formula & space group & case & functional & remark & result & experiment \\
\hline
Hf₇SiO₁₆ & P1 & - & r2SCAN & - & position of the hole polaron level relative to the valence band edge 2.31 eV; self-trapped hole (STH) binding energy 0.951 eV & - \\
zinc-blende LiF & - & - & HSE06 & - & computed band gap 10.10 eV & LiF (Fm-3m): band gap 14.2 eV (single crystal, direct) \\
WTa₃ & Immm & - & r2SCAN & - & shear modulus μ 81 GPa; Young's modulus 217 GPa & - \\
RhRu₆Ta₅ & Immm & (112) facet & r2SCAN & - & workfunction 4.29 eV & - \\
chalcopyrite SnBeP₂ & - & - & HSE06 & - & computed band gap 1.65 eV & - \\
chalcopyrite SnMgAs₂ & - & - & HSE06 with spin-orbit coupling where it matters, at 300 K & - & density of states effective mass of holes calculated with the HSE06 hybrid functional 0.48 m_e & - \\
G-type La₂Si₂O₇ & - & neutral O-site vacancy (VO) & r2SCAN & - & net moment change per monovacancy (ΔM_vac) 0.00 Bohr magnetons & - \\
orthorhombic perovskite YLaO₃ & - & H in an interstitial position (Hᵢ) & the study of a defect (r2SCAN, against HSE06's band edges) & - & E_f(defect) at E_F = (E_V + E_C)/2 for the most favorable chemical potentials 1.19 eV & - \\
TlS & R3̄m & (101̄4) facet & r2SCAN & - & non-dissociative H₂O adsorption energy with the r2SCAN functional -0.40 eV & - \\
eta-carbide Cr₃Nb₃C & - & (111) facet & the study of adsorption in BEEF-vdW (on RPBE's structures) & - & standard deviation of the hydrogen adsorption energy over the BEEF-vdW ensemble 0.05 eV; standard deviation of the nitrogen adsorption energy over the BEEF-vdW ensemble 0.24 eV; BEEF-vdW ensemble uncertainty in the adsorption energy difference between H and N 0.24 eV & - \\
VAgCs₂S₄ & Fddd & (012) facet & r2SCAN & - & surface formation energy 0.19 J/m2 & - \\
NaWO₆As & Pna2₁ & - & r2SCAN & - & crystal density 5.61 g/cm3; energy above the lowest-energy combination of other phases 69 meV atom⁻¹; E_coh per atom 5.09 eV/atom & - \\
clinopyroxene MnSrGe₂O₆ & - & (111̄) facet & r2SCAN & - & surface formation energy 0.95 J/m2 & - \\
Cu₆Pd₁₂Sb & R3̄ & - & r2SCAN & - & incompressibility 173 GPa & - \\
NiMnAs & Pnma & (101) facet & r2SCAN & - & surface formation energy 1.04 J/m2 & - \\
Cu₁₃Si₂ & P1̄ & (031) facet & r2SCAN & on (031), next to Cu & r²SCAN barrier height E_b for dissociative chemisorption of gaseous H₂ 0.409 eV; E_ads(dissociated H₂, adjacent fragments, r2SCAN) -0.71 eV; H₂ dissociation TS energy (r2SCAN) 0.41 eV & - \\